First-principles data

With BEEF-vdW, we obtain for Y2In2Se3S3 in Cm, No. 8 a hole mass (harmonic mean over directions) of 0.635 m_e and an energy of mixing from YInSe3 and YInS3 in the P3m1 structure of 4.731 meV/atom.
With DFT-PBEsol, we obtain for BaCu2SiTe3Se in Cm, No. 8 a hole mass (harmonic mean over directions) of 0.459 m_e.